First-principles data

| Formula | Symmetry | System | Method | Remark | Result |
|---|---|---|---|---|---|
| Pb3MgS2Se2 | #160 | (11-20)-oriented surface, 6.2 Å thick film | HSE06 hybrid DFT | - | ionization energy 4.90 eV |
| Ni3In | P63/mmc | As substituting for In, 1 in 6 | DFT (PBEsol) | - | spin polarisation near the Fermi level -2.84 %; maximum spin magnetic moment on a single atom 0.033 Bohr magnetons |
| MoFr2OCl5 | #107 | neutral Cl interstitial, 36-site supercell | DFT (PBEsol) | doubtful | net spin magnetic moment per cell 3 Bohr magnetons |
| Au5Ag4In2 intermetallic | #55 | (100)-oriented surface, 10.5 Å thick film | TASK | - | density of states within about 0.2 eV of the Fermi energy 0.288 states/eV per atom |
| Co3Ga2Al intermetallic | #123 | (110)-oriented surface, 8.0 Å thick film | DFT (PBEsol) | - | E_vac − E_F 4.96 eV |
| MgHfZn11 intermetallic | #2 | substitutional Ga impurity at the Zn site (next to 10 Zn), substituted fraction x = 1/22 | HSE06 hybrid DFT | - | density of states within about 0.4 eV of the Fermi energy 0.201 states/eV per atom |
| HfPdGa2 intermetallic | #62 | (100)-oriented surface, 6.5 Å thick film | HSE12s+SOC | - | theoretical band gap E_g 0.00 eV |
| Ti4IrRh intermetallic | #123 | (101)-oriented surface, 11.6 Å thick film | SG4 | doubtful: it includes the strain energy of another functional's geometry | surface energy per unit area 2.66 J/m^2 |
| Sc3Pd2Zn intermetallic | - | film with its surfaces parallel to the (110) planes, approximately 9 Å thick | r2SCAN meta-GGA | - | density of states within about 0.2 eV of the Fermi energy 0.732 states/eV per atom |
| MnPt8 intermetallic | #139 | neutral antisite Mn on the Pt sublattice (next to 1 Mn and 11 Pt), 27-site supercell | DFT (PBEsol) | - | density of states within about 0.4 eV of the Fermi energy 1.095 states/eV per atom; spin polarisation near the Fermi level 29.98 %; maximum spin magnetic moment on a single atom 3.690 Bohr magnetons |
| cubic CaSiO3 perovskite | Pm-3m | H substituting for O, 1 in 24 | r2SCAN meta-GGA | - | net spin magnetic moment per cell 1 Bohr magnetons; maximum spin magnetic moment on a single atom 0.121 Bohr magnetons |
| Sc2IrAg | Fm-3m | (110) surface, 6.9 Å film | r2SCAN meta-GGA | - | mean nearest-neighbor separation 2.775 Å; geometric slab thickness excluding atomic radii 4.687 Å; min. internuclear distance 2.649 Å |
| Hf2SnSe4Te2 | P3m1 | - | DFT-LDA | - | density of states within about 0.4 eV of the Fermi energy 0.222 states/eV per atom |
| MnSeO4 | Cmcm | - | PBEsol0 | - | magnetic moment per atom 0.83 μ_B/atom |
| CoNiSn4 intermetallic | #166 | (11-20)-oriented surface, 8.7 Å thick film | DFT-LDA | doubtful: it includes the strain energy of another functional's geometry | surface energy per unit area 1.03 J/m^2 |
| scandium iron germanide ScFeGe | #129 | substitutional Pt impurity at the Fe site, substituted fraction x = 1/8 | PET-OMat-S (machine-learned potential) | - | ΔE_sub -1.02 eV |